First-principles data

o-HfO2 in Pca21, native O interstitial neighboring a native O interstitial (O_i–O_i), charge +1, spin 1/2, about C1 symmetry, nucleus: O with 1 O at 1.43 Å and 3 Hf at 2.08 to 2.73 Å, part of the defect, 3.19 Å from the atom with the most spin
functional: HSE06
remark: this charge is never the stable one; the electron may be partly the host's own
¹⁷O principal hyperfine coupling constant (smallest in magnitude): 1.40 MHz
intermediate-magnitude principal value of the ¹⁷O hyperfine tensor: 1.51 MHz
principal component of A(¹⁷O) with the largest absolute value: -15.2 MHz
core-polarization contribution to the ¹⁷O isotropic hyperfine coupling constant: 4.50 MHz

monoclinic ZrO2 in P21/c, N on O's site next to N on O's site, charge +3, spin 1/2, on the O site with 3 Zr at a mean 2.09 Å and the O site with 3 Zr at a mean 2.09 Å, about C1 symmetry, nucleus: O with 4 Zr at 2.10 to 2.39 Å, 2.72 Å from the atom with the most spin
functional: HSE06
¹⁷O principal hyperfine coupling constant (smallest in magnitude): -2.11 MHz
intermediate-magnitude principal value of the ¹⁷O hyperfine tensor: -2.12 MHz
principal component of A(¹⁷O) with the largest absolute value: -6.40 MHz
core-polarization contribution to the ¹⁷O isotropic hyperfine coupling constant: 0.92 MHz